{"formula": "TiC", "sg": "Fm-3m", "case": "Bi migration by the vacancy mechanism, on Ti's site, paired with a vacancy of Ti", "xc": "r2SCAN meta-GGA", "Bader charge of Bi in the lowest-energy configuration [e]": 0.63, "m_Bi, lowest-energy state [μB]": 0, "ground-state relaxation volume [Å3]": 8.0, "closest Bi-C contact in the lowest-energy structure [Å]": 2.35, "closest Bi-Ti contact in the lowest-energy structure [Å]": 3.01}